MnP-type PdSi(010) surface [Pnma, no. 62], 3.5 Å thick / revPBE / density of states within about 0.2 eV of the Fermi energy: 0.500 states/eV per atom
Sr3CaPd4In2 [P1, no. 1] / r²SCAN / formation energy from the elements: -0.72 eV/atom